Computed values

transition-state theory on rev-vdW-DF2//r2SCAN+rVV10 predicts that the etch step *La + *OH + HBr(g) → *La-Br + H2O(g) (HBr turning OH into H2O) on hydroxylated hexagonal La2O3(0001), with 10.0 OH per nm² (1.20 nm² supercell) (remark: not checked against measurements; a higher saddle may lie on the way; a lower path may exist; the products lie above the transition state; the saddle covers only a later part of the step; the saddle may be that of another motion; the surface has many forms, and lower ones may exist; the surface is metastable, as it has a lower form) has a log10 of the rate constant of crossing the barrier in s⁻¹ (from the start of the path, 25 °C) of 0.7, a log10 of the rate constant of crossing the barrier in s⁻¹ (from the start of the path, 250 °C) of 6.0 and a log10 of the rate constant of crossing the barrier in s⁻¹ (from the start of the path, 600 °C) of 8.8. r2SCAN+rVV10//rev-vdW-DF2 gives the reaction Al(dmap)I2* → AlI2* + dmap* on Al/Ni-terminated NiAl(110) (dmap: 1-dimethylamino-2-propoxide) (remark: this method puts whole depositions too far uphill; a bond is so stretched that an adsorbate may be little more than its pieces) a reaction energy (each species adsorbed separately) of 0.59 eV. ωB97M-V//ωB97X-D3(BJ) gives the gas-phase dissociative electron attachment e⁻ + RuCl2(NH2) → RuCl2⁻ + NH2 (remark: not checked against measurements) a thermochemical threshold energy at 0 K of -0.56 eV. r2SCAN+rVV10 gives the initially bare (101̄0) surface of wurtzite ZnO, with 4.5 nm⁻² O each replaced by 2 F (1.34 nm² supercell) a shift of the vacuum level from the unmodified surface (against the potential deep in the slab) of 1.26 eV. transition-state theory on HSE06-D3(BJ)//r2SCAN+rVV10 predicts that a full inhibitor layer of N,N-dimethylaniline (bound by PhNMe2 → PhNMe2*) on amorphous Al₂O₃ film surface with an areal OH density of 7.2/nm² (lateral cell area 1.11 nm², 0.9 molecules per square nanometre) (remark: r2SCAN+rVV10 missed its lab check on layers' densities and losses; another form might fill its gaps; one patch of a glass that a learned potential made; the slab has a lower form; this layer may not form) has a log10 of the rate constant of molecular desorption in s⁻¹ (150 °C) of 4.0, a log10 of the rate constant of molecular desorption in s⁻¹ (250 °C) of 6.9, a log10 of the rate constant of molecular desorption in s⁻¹ (350 °C) of 8.9 and a log10 of the rate constant of molecular desorption in s⁻¹ (450 °C) of 10.3. hybrid DFT (HSE06) gives O adsorbed on free-standing monolayer 1T-HfS₂ (remark: the same atoms are lower as another defect; such values missed their lab check) a transition level above valence band (0/-2) of 2.34 eV, a transition level below conduction band (0/-2) of -0.16 eV, a transition level relative to the vacuum level (0/-2) of -4.72 eV, a transition level above valence band (+2/0) of 0.15 eV, a transition level below conduction band (+2/0) of 2.03 eV and a transition level relative to the vacuum level (+2/0) of -6.91 eV. ωB97M-V//ωB97X-D3(BJ) predicts that the gas-phase dissociation SnH(NMe2)2 → Sn(NMe2)2 + H (remark: not checked against measurements) has a bond dissociation energy at 0 K of 1.17 eV. r2SCAN-D4//ωB97X-D3(BJ) predicts that the gas-phase dissociative ionization e⁻ + SiH3(NEtMe) → SiH3⁺ + NEtMe + 2 e⁻ (remark: not checked against measurements) has a thermochemical threshold energy at 0 K of 11.75 eV. LDA on r2SCAN+rVV10 geometries predicts that an unsupported (101) slab of rutile TiO₂ (space group P42/mnm) containing 10 cation layers (adsorbate-free) (remark: not checked against measurements) has a surface energy (mean of both faces) of 1.37 J/m2 and a magnitude of the difference between its faces' vacuum levels of 0.00 eV. HSE06-D3//r2SCAN+rVV10 predicts that CoCp2 adsorbed on bare α-quartz SiO2(0001), closed by siloxane bridges (molecular adsorbate, areal density 0.70 nm⁻²) (remark: not checked against measurements) has an adsorption energy (negative if bound) of -0.53 eV. rev-vdW-DF2 predicts that the reaction cymene* → cyclo[C(CH(CH3)2)CHCHC(CH2)CHCH]* + H* on Ru(0001) (cymene: p-cymene) has a C-H distance in the transition state (breaking bond) of 1.43 Å, a magnitude of the transition state's imaginary frequency (rigid slab) of 813 cm-1, a net Bader charge on the adsorbate in the transition state of -0.41 e and a zero-point correction to the forward barrier of -0.13 eV. hybrid DFT (HSE06) gives O interstitial near the amorphous HfO₂/amorphous InGaZn₄O₇ interface (3.3 Å into the amorphous InGaZn4O7 from interface 1, bonded to 1 O + 2 Zn at charge 0, bonded to 1 Hf + 3 Zn at charge -2) (remark: one site in one model; a metastable level; the glass itself may hold the carrier; includes a wider rearrangement of the stack; the defect moves or rebonds away from this site; its depth differs with its charge; this method missed its lab check) a transition level above valence band of amorphous InGaZn4O7 (0/-1) of 1.75 eV, a transition level below conduction band of amorphous InGaZn4O7 (0/-1) of 0.73 eV, a transition level above valence band of amorphous HfO2 (0/-1) of 1.44 eV and a transition level below conduction band of amorphous HfO2 (0/-1) of 4.11 eV.